compound  space group  case  theory  shortest Br–Al bond length, q = +2 [Å]  off-center displacement of Br (charge state +2) [Å]  shortest Br–Al bond length, q = 0 [Å]  off-center displacement of Br (charge state 0) [Å]  shortest Br–Al bond length, q = -1 [Å]  off-center displacement of Br (charge state -1) [Å]
ordered Sc0.125Al0.875N  Cm  Br atom occupying a N lattice site (BrN), ordered compound, not a random alloy, Wyckoff site 2a, 4 × Al at d_avg = 1.94 Å  DD-RSH-CAM  2.41  0.11  2.32  0.66  2.28  0.73